First-principles data

We ran r²SCAN on HfPt2Cu [P4/mmm, no. 123] and found that its minimum optical phonon frequency ω_min at the Γ point (imaginary modes negative) is 93.34 cm-1, its ab-plane electron-phonon resistivity at room temperature is 47.49 uOhm cm, its c-axis ρ_e-ph at room temperature is 13.35 uOhm cm, its e-ph coupling constant is 0.392 and its electronic mean free path ℓ at room temperature is 5.684 nm.

We ran r²SCAN on MgZnPb2As4 [I-4] (+1.2% uniaxial strain along [100]) and found that its minimum optical phonon frequency ω_min at the Γ point (imaginary modes negative) is 48.92 cm-1.

When FeB [Cmcm, no. 63] (+1.2% (001) biaxial strain) is calculated with HSE06 (remark: doubtful: the cells may be in different spin or electronic states, so their differences needn't come from the stated change), the minimum optical phonon frequency ω_min at the Γ point (imaginary modes negative) is 91.88 cm-1.

We ran r²SCAN on IrPt2Al2 [P-3m1] (at 10 GPa) and found that its minimum optical phonon frequency ω_min at the Γ point (imaginary modes negative) is 134.4 cm-1.

When 27R-SiC [R3m] (-1.5% uniaxial strain along [1-100]) is calculated with r²SCAN, the minimum optical phonon frequency ω_min at the Γ point (imaginary modes negative) is 102.4 cm-1.

When NaCa2BiO [P4/mmm, no. 123] is calculated with PBEsol, the minimum optical phonon frequency ω_min at the Γ point (imaginary modes negative) is 106.9 cm-1.

We ran PBEsol on BaSrAgBi [F-43m] (at 4 GPa) and found that its minimum optical phonon frequency ω_min at the Γ point (imaginary modes negative) is 64.06 cm-1.

We ran r²SCAN on Mg2La2Pd [I4/mmm] and found that its minimum optical phonon frequency ω_min at the Γ point (imaginary modes negative) is 49.38 cm-1.